Formula; System; Method; Remark; Result
hydrogenated amorphous silicon carbon nitride (SiCN:H) with 39 at.% H (model composition Si36N22C28H54); one He atom, at one cell's bottleneck, centred 1.88 Å from the nearest atom of the undisturbed glass, closest contact He to H 2.17 Å, at the transition state; r2SCAN+rVV10; the glass is a bond-switching model; "rigid-host harmonic ω_max of the guest 300 1/cm; guest harm. vib. freq. (2nd highest, glass fixed) 180 1/cm"
borophosphosilicate glass with three B and two P to 14 Si (modelled as Si28B6P4O75); one CH4 molecule, at one cell's lowest site, centred 2.88 Å from the nearest atom of the undisturbed glass, closest contact H to O 2.61 Å, at rest; r2SCAN+rVV10; the glass is a bond-switching model; "rigid-host harmonic ω_max of the guest 3160 1/cm; guest harm. vib. freq. (2nd highest, glass fixed) 3150 1/cm; 3rd highest harmonic vibrational wavenumber of the guest in the rigid glass 3130 1/cm; guest harm. vib. freq. (4th highest, glass fixed) 3020 1/cm; guest harm. vib. freq. (5th highest, glass fixed) 1540 1/cm; guest harm. vib. freq. (6th highest, glass fixed) 1530 1/cm"
OSG (SiCOH) with a Si-CH2-Si to Si-O-Si ratio of 1:3 (Si32C16O48H32 cell); one Kr atom, at one cell's bottleneck, in a ring of 12 Si, 3 C and 9 O atoms, centred 1.58 Å from the nearest atom of the undisturbed glass, closest contact Kr to H 2.45 Å, at the transition state; r2SCAN+rVV10; the glass is a bond-switching model; "rigid-host harmonic ω_max of the guest 130 1/cm; guest harm. vib. freq. (2nd highest, glass fixed) 70 1/cm"
hydrogenated amorphous silicon carbon nitride (SiCN:H) with 21 at.% H (model composition Si46N32C26H28); one He atom, at one cell's bottleneck, in a ring of 8 Si, 4 C and 4 N atoms, centred 1.65 Å from the nearest atom of the undisturbed glass, closest contact He to H 1.86 Å, at the transition state; r2SCAN+rVV10; the glass is a bond-switching model; "rigid-host harmonic ω_max of the guest 530 1/cm; guest harm. vib. freq. (2nd highest, glass fixed) 240 1/cm"